DFT results

crystal	space group	system	theory	remark	result
MoSiC₂	P4̄m2, no. 115	-	PBEsol	-	V/N 12 Å³/atom
CuZnSi2O6	P3m1	-	LDA	-	N(E) within ~0.2 eV of EF 0.175 states/eV per atom; spin polarization near the Fermi level -87.92 %; largest local spin magnetic moment μ_spin 0.610 μ_B
L10 PtCo	-	-2.25% biaxial strain parallel to (001), zero out-of-plane strain	PBEsol	doubtful	strain energy 26.09 meV/atom
barium silver aluminum selenide BaAg₂AlSe₄	I4̄2m, no. 121	-	MS0	-	V/N 26 Å³/atom
Hf4Zn2Cd5	P2/m	on the lattice of Hf4Zn2In5	r2SCAN+SOC	-	calculated band gap Eg 0.0 eV
lutetium niobium oxide Lu₂Nb₂O₇	Fd3̄m, no. 227	-	PBEsol	-	N(E) within ~0.4 eV of EF 0.425 states/eV per atom
V4Si2CN	P-3m1	-	r2SCAN	-	formation energy from the elements -0.7 eV atom⁻¹
intermetallic PtCoAl	P6̄2m, no. 189	-	PBEsol	-	V/N 13 Å³/atom
intermetallic Li₄AuCu₃	Pmm2, no. 25	-	r2SCAN	-	N(E) within ~0.2 eV of EF 0.270 states/eV per atom
MgIrSn2	Cmcm	-	HSEsol	-	N(E) within ~0.2 eV of EF 0.225 states/eV per atom
NbSi₃C₄	R3m, no. 160	-	GFN1-xTB (tight binding)	-	V/N 12 Å³/atom
Ba₃GeO	Pm3̄m, no. 221	-	HSE06	-	bulk modulus 41 GPa
Al₂NiIr₂MnHf₂	P4̄m2, no. 115	constrained to the Ti₂MnIr₂NiAl₂ lattice	PBEsol+SOC	-	calculated band gap Eg 0.0 eV
magnesium vanadium sulfide Mg₃V₂S₈	R3̄m, no. 166	-	r2SCAN	-	calculated band gap Eg 0.9 eV
intermetallic UPt₂Sn	P6₃/mmc, no. 194	-	LDA	-	net magnetization 0.3 μ_B/atom
MnNb2Se6	C2/m	-	HSE06	not the ground state	net magnetization 0.3 μ_B/atom
intermetallic HfNi₄Hg	F4̄3m, no. 216	-	AM05	-	V/N 13 Å³/atom
calcium iron silicide CaFe₂Si₂	I4/mmm, no. 139	pressure: 2 GPa	MS0	-	net magnetization 0.7 μ_B/atom
BaTaP2	R-3m	-	r2SCAN	-	N(E) within ~0.2 eV of EF 0.548 states/eV per atom; Fermi-surface average of vF 4.360 10⁵ m/s; polycrystalline shear modulus in the Voigt-Reuss-Hill approximation 54.64 GPa; aggregate Young's modulus Y (VRH) 136.4 GPa; C11 149.0 GPa; C12 43.56 GPa
tungsten vanadium selenide W₃VSe₈	P6̄m2, no. 187	+1.6% (101̄0) biaxial strain	MS0	-	largest local spin magnetic moment μ_spin 1.140 μ_B
C₁₂O₁₂Ru₄S₄	I4̄3m, no. 217	pressure: 3 GPa	r2SCAN+rVV10	-	V/N 14 Å³/atom
intermetallic MgCu₃	Pmmn, no. 59	-	PET-MAD-S 1.6 (machine-learned potential)	-	bulk modulus 93 GPa
sodium iridium sulfide Na₄IrS₄	C2/m, no. 12	-	PBEsol	not the ground state	frequency of the lowest Γ-point optical mode (negative values denote imaginary frequencies) 62.47 cm⁻¹
SnGe2Si13	P-42m	-	SG4	-	V/N 21 Å³/atom